PBEsol run on Rh₂SbSe₈ in P-1, No. 2 finished: ρ = 6.884 g/cc, nearest-neighbor distance averaged over all atoms = 2.498 Å, unit-cell parameter a = 6.072 Å, b = 6.151 Å, c = 6.213 Å, avg. distance from Rh to its 6 NNs = 2.490 Å
PBEsol run on Cu3Au-type TiPt₃ finished: unit-cell parameter a = 3.895 Å, ρ = 17.79 g/cc, nearest-neighbor distance averaged over all atoms = 2.754 Å, shortest interatomic distance = 2.754 Å; vs experiment: a = 3.916 Å (L1_2)